RPBE predicts that the jump of one solute In atom into a neighboring Au vacancy in cubic Au (space group #225) (d = 2.92 Å, Δ(x, y, z) = (0, 0.5, 0.5) in fractional coordinates) (remark: not checked against measurements) has an activation barrier for the jump of 0.33 eV.
GGA-PBEsol predicts that the jump of one host Ru atom into a neighboring Ru vacancy in cubic Ru-Al compound RuAl (space group #221) (d = 2.98 Å, Δ(x, y, z) = (1, 0, 0) in fractional coordinates) (remark: not checked against measurements) has an activation barrier for the jump of 2.19 eV.
GGA-PBEsol predicts that the jump of one solute Cu atom into a neighboring Ag vacancy in cubic Ag (space group #225) (d = 2.9 Å, Δ(x, y, z) = (0, 0.5, 0.5) in fractional coordinates) (remark: not checked against measurements) has an activation barrier for the jump of 0.66 eV.
GGA-PBEsol gives the jump of one host Ti atom into a neighboring Ti vacancy in orthorhombic titanium silicide TiSi2 (space group #70) (3.19 Å hop along (0.25, 0.25, -0.25) in crystal coordinates, cell axes labeled in order of increasing length) (remark: not checked against measurements) an activation barrier for the jump of 3.85 eV.
RPBE gives the jump of one solute Pd atom into a neighboring Ru vacancy in hexagonal Ru (space group #194) (d = 2.7 Å, Δ(x, y, z) = (1, 1, 0) in fractional coordinates) (remark: not checked against measurements) an activation barrier for the jump of 1.71 eV.
r²SCAN gives the jump of one host Cu atom into a neighboring Cu vacancy in tetragonal Cu-Al compound CuAl2 (space group #140) (d = 4.24 Å, Δ(x, y, z) = (-0.5, -0.5, 0) in fractional coordinates) (remark: not checked against measurements; the jump passes through an intermediate minimum) an activation barrier for the jump of 2.36 eV.
RPBE predicts that the jump of one solute Hf atom into a neighboring Rh vacancy in cubic Rh (space group #225) (d = 2.69 Å, Δ(x, y, z) = (0, 0.5, 0.5) in fractional coordinates) (remark: not checked against measurements) has an activation barrier for the jump of 0.95 eV.
GGA-PBEsol gives the jump of one host Si atom into a neighboring Si vacancy in tetragonal tungsten silicide WSi2 (space group #139) (d = 2.63 Å, Δ(x, y, z) = (-0.5, -0.5, -0.17) in fractional coordinates) (remark: not checked against measurements) an activation barrier for the jump of 0.67 eV.
RPBE gives the jump of one host Ni atom into a neighboring Ni vacancy in orthorhombic Al-Ni compound Al3Ni (space group #62) (d = 3.77 Å, Δ(x, y, z) = (0.5, 0, -0.39) in fractional coordinates) (remark: not checked against measurements; the jump passes through an intermediate minimum) an activation barrier for the jump of 2.71 eV.
r²SCAN predicts that the jump of one host Al atom into a neighboring Al vacancy in tetragonal Re-Al compound Re2Al (space group #139) (d = 4.22 Å, Δ(x, y, z) = (-1, 1, 0) in fractional coordinates) (remark: not checked against measurements) has an activation barrier for the jump of 8.17 eV.
r²SCAN predicts that the jump of one solute Ga atom into a neighboring Nb vacancy in cubic Nb (space group #229) (d = 2.86 Å, Δ(x, y, z) = (0.5, 0.5, 0.5) in fractional coordinates) (remark: not checked against measurements) has an activation barrier for the jump of 0.79 eV.
r²SCAN gives the jump of one solute Ga atom into a neighboring Ta vacancy in cubic Ta (space group #229) (d = 2.86 Å, Δ(x, y, z) = (0.5, 0.5, 0.5) in fractional coordinates) (remark: not checked against measurements) an activation barrier for the jump of 0.59 eV.
GGA-PBEsol gives the jump of one host Si atom into a neighboring Si vacancy in orthorhombic platinum silicide PtSi (space group #62) (d = 3.41 Å, Δ(x, y, z) = (-0.5, 0, 0.33) in fractional coordinates) (remark: not checked against measurements; the crystal distorts easily, so it may depend on the cell) an activation barrier for the jump of 1.67 eV.